DFT results

When the reaction O-H* + MoCl5 → O-MoCl4* + HCl at a full inhibitor layer of trimethoxy(propyl)silane (bound by Si(nPr)(OMe)3 + H* → SiC5H13O2* + CH4O; 2.5 per nm²) on amorphous HfO2 with 6.7×10¹⁴ OH/cm² (1.19 nm² cell) is calculated with HSE06-D3(BJ)//r2SCAN+rVV10 (remark: not checked against measurements; from a constrained structure, not a true saddle; its electronic state is in doubt; one patch of a glass that a learned potential made; the true top may be higher), the activation barrier relative to the adsorbed state is 1.61 eV.
We ran RPBE//r2SCAN+rVV10 on the reaction O-H* + Hf(MeCp)2Me2 → O-Hf(MeCp)Me2* + MeCpH (Hf(MeCp)2Me2 = dimethylbis(methylcyclopentadienyl)hafnium) on TiN(111), with a full layer of O in the places of the next N, and H on one O in three (1.62 nm² cell) (remark: r2SCAN+rVV10 missed its lab check on barriers; a higher saddle may lie on the way; an unconfirmed saddle) and found that its activation barrier relative to the adsorbed state is 1.65 eV and its E_TS relative to the separated reactants is 1.88 eV.
When the reaction Si-H* + Ru(tmm)(CO)3 → Si-Ru(CO)3(tmm·H)* (Ru(tmm)(CO)3 = tricarbonyl(trimethylenemethane)ruthenium) on β-Si3N4(0001) with 6.0 Si-H and 6.0 NH per nm² (1.50 nm² cell) is calculated with r2SCAN+rVV10 (remark: this method missed its lab check on barriers; from a constrained structure, not a true saddle), the activation barrier relative to the adsorbed state is 2.00 eV and the E_TS relative to the separated reactants is 1.47 eV.
We ran HSE06-D3(BJ)//r2SCAN+rVV10 on the reaction O-H* + Mn(EtCp)2 → O-Mn(EtCp)* + EtCpH (Mn(EtCp)2 = bis(ethylcyclopentadienyl)manganese) on amorphous SiO2 with 4.1×10¹⁴ OH/cm² (1.45 nm² cell) (remark: r2SCAN+rVV10 missed its lab check on barriers; includes a change of spin, on which the methods differ by about 1 eV; one patch of a glass that a learned potential made; the slab has a lower form) and found that its activation barrier relative to the adsorbed state is 0.21 eV.